gas-phase dissociation GeMe3(NiPr2)⁺ → GeMe3⁺ + NiPr2
functional: ωB97M-V//ωB97X-D3(BJ)
remark: not checked against measurements
energy change on dissociation at 0 K: 2.41 eV